{"formula": "amorphous SiO2 with 4.1 OH groups/nm²", "case": "Si atom (in a molecule with no bond to the surface; bonded to 4 I) of intact adsorbed SiI4, coverage 0.69 per nm²", "xc": "r2SCAN+rVV10", "remark": "one small patch, and a learned potential made the glass; the surface is metastable, as it has a lower form", "Si-I bond length (min) [Å]": 2.42, "longest Si–I bond [Å]": 2.46, "height above the topmost non-hydrogen atom of the adsorbate-free surface [Å]": 0.5}